First-principles data

HSE06 (relaxed in HSE06) + transition-state theory with r2SCAN prefactors run on interstitial H in amorphous In-W-Zn oxide (In:W:Zn = 3:1:2), 155-atom sample no. 3 (remark: a learned potential made the glass; the activation energy is too high, to judge by measurements on In-Ga-Zn oxides) finished: log10 of the defect diffusion coefficient in cm²/s for charge state +1 at 100 °C = -18.1, log10 of the defect diffusion coefficient in cm²/s for charge state +1 at 200 °C = -14.6, log10 of the defect diffusion coefficient in cm²/s for charge state +1 at 300 °C = -12.3, log10 of the defect diffusion coefficient in cm²/s for charge state +1 at 400 °C = -10.7
HISS + transition-state theory with r2SCAN prefactors run on H interstitial in an amorphous In-Sn mixed oxide (In:Sn = 9:1 by moles of metal), 153-atom model no. 4 (remark: a learned potential made the glass; the activation energy is too high, to judge by measurements on In-Ga-Zn oxides) finished: log10 of the defect diffusion coefficient in cm²/s for charge state +1 at 100 °C = -16.4, log10 of the defect diffusion coefficient in cm²/s for charge state +1 at 200 °C = -13.2, log10 of the defect diffusion coefficient in cm²/s for charge state +1 at 300 °C = -11.1, log10 of the defect diffusion coefficient in cm²/s for charge state +1 at 400 °C = -9.7
HSE06 + transition-state theory with r2SCAN prefactors run on H interstitial in an amorphous In-Si mixed oxide (In:Si = 5:1 by moles of metal), 155-atom model no. 6 (remark: a learned potential made the glass; the activation energy is too high, to judge by measurements on In-Ga-Zn oxides) finished: log10 of the defect diffusion coefficient in cm²/s for charge state +1 at 100 °C = -22.5, log10 of the defect diffusion coefficient in cm²/s for charge state +1 at 200 °C = -18.1, log10 of the defect diffusion coefficient in cm²/s for charge state +1 at 300 °C = -15.2, log10 of the defect diffusion coefficient in cm²/s for charge state +1 at 400 °C = -13.1
r2SCAN + transition-state theory run on O vacancy in amorphous In–Zn–O with a cation ratio In:Zn of 5:1, 174-atom model no. 7 (remark: a learned potential made the glass; not checked against measurements; corrected for the glass's own relaxation) finished: log10 of the defect diffusion coefficient in cm²/s for charge state +2 at 200 °C = -11.1
HSE06 (relaxed in HSE06) + transition-state theory with r2SCAN prefactors run on O vacancy in amorphous In–Ga–O with a cation ratio In:Ga of 1:5, 180-atom model no. 6 (remark: a learned potential made the glass; not checked against measurements; corrected for the glass's own relaxation) finished: log10 of the defect diffusion coefficient in cm²/s for charge state +2 at 100 °C = -26.7, log10 of the defect diffusion coefficient in cm²/s for charge state +2 at 200 °C = -21.2, log10 of the defect diffusion coefficient in cm²/s for charge state +2 at 300 °C = -17.6
r2SCAN + transition-state theory run on interstitial H in amorphous In-W oxide (In:W = 5:1), 165-atom sample no. 4 (remark: a learned potential made the glass; the activation energy is too high, to judge by measurements on In-Ga-Zn oxides) finished: log10 of the defect diffusion coefficient in cm²/s for charge state +1 at 100 °C = -18.1, log10 of the defect diffusion coefficient in cm²/s for charge state +1 at 200 °C = -14.7, log10 of the defect diffusion coefficient in cm²/s for charge state +1 at 300 °C = -12.5, log10 of the defect diffusion coefficient in cm²/s for charge state +1 at 400 °C = -10.9
HSE06 (relaxed in HSE06) + transition-state theory with r2SCAN prefactors run on H_i in a-In-Ga-Zn-O (In:Ga:Zn = 3:2:1), 174-atom model no. 2 (remark: a learned potential made the glass; the activation energy is too high, to judge by measurements) finished: trap-limited defect diffusivity at 100 °C as log10(D in cm²/s), E_F at the CBM, trapping in charge state -1 = -15.2